DFT results

Compound & Symmetry & System & Theory & Remark & Result \\
\hline
CaAg2In & Fm-3m & on the lattice of YAg2In & TM & - & average DOS within approximately ±0.2 eV of the Fermi level 0.428 states/eV per atom \\
HfTi$_2$PtAu$_2$Al$_3$ & Amm2, #38 & - & DFT (PBEsol) & - & B$_0$ 154 GPa \\
Mg$_3$Zn$_3$S$_2$Te$_4$ & Cm, #8 & - & r2SCAN meta-GGA & - & ΔH$_f$ -0.9 eV atom⁻¹ \\
HfAgPtZn & I-4m2 & - & DFT (PBEsol) & - & ν$_H$ 0.432 \\
ordered Sn$_{0.5}$Ge$_{0.5}$O$_2$ & I$\bar{4}$m2, #119 & ε$_{biax}$ = +2% in the (001) plane & r2SCAN meta-GGA & - & strain along the (001) plane normal -1.977 % \\
inverse Heusler Fe$_2$CoSi & - & ε$_{biax}$ = +1.5% in the (001) plane & r2SCAN meta-GGA & - & crystallographic density D$_x$ 7.549 g/cc; average nearest-neighbor distance 2.422 angstrom; shortest center-to-vertex distance in the Fe coordination polyhedron 2.422 angstrom; largest Fe–ligand distance in the first coordination shell 2.422 angstrom \\
MnAl$_2$ & P4/mmm, #123 & - & DFT-LDA & - & ΔH$_f$ -0.2 eV atom⁻¹ \\
Ti$_3$MgC & Pm$\bar{3}$m, #221 & - & DFT-LDA & - & average DOS within approximately ±0.2 eV of the Fermi level 0.602 states/eV per atom; Hill shear modulus 106.3 GPa; Young's modulus (Voigt–Reuss–Hill average) 257.5 GPa; elastic stiffness coefficient c$_{11}$ 321.3 GPa; elastic stiffness coefficient c$_{12}$ 62.17 GPa; elastic stiffness coefficient c$_{44}$ 93.15 GPa \\
Cd$_5$ZnSe$_3$STe$_2$ & Cm, #8 & - & CAM-B3LYP & - & computed electronic band gap 3.7 eV \\
La2TiNbGe2 & P-4m2 & -1% biaxial strain in the (001) plane & PBEsol+DMFT & - & largest lasting magnetic moment of any d shell in the paramagnetic regime 0.200 μ_B; largest unscreened (instantaneous) d-shell local moment 1.757 μ_B; m*/m$_{band}$ 1.069 \\
ThNBr & P4/nmm, #129 & ε$_{biax}$ = -1% in the (001) plane & r2SCAN meta-GGA & without LO-TO splitting & highest optical phonon frequency at Γ 595 cm^-1 \\
Au$_2$ZnSnS$_4$ & I$\bar{4}$2m, #121 & - & HSE06 hybrid DFT & - & computed electronic band gap 0.4 eV \\
RbIrS$_2$ & R$\bar{3}$m, #166 & - & DFT (PBEsol) & - & atomic volume 20 Å³ per atom \\
Co$_4$Al$_3$Si & Im$\bar{3}$m, #229 & - & DFT-LDA & doubtful: it includes the strain energy of another functional's geometry & ΔH$_f$ -0.7 eV atom⁻¹ \\
TaNbW2Mo8 & P-1 & - & BEEF-vdW & - & atomic volume 16 Å³ per atom \\
Y5AlSb6 & R3 & - & DFT-LDA & - & average DOS within approximately ±0.4 eV of the Fermi level 0.225 states/eV per atom \\